{"formula": "Be2SrN2(100)", "sg": "I4/mcm, #140", "case": "11.2 Å film", "xc": "DFT (LDA)", "calculated energy band gap [eV]": 1.76}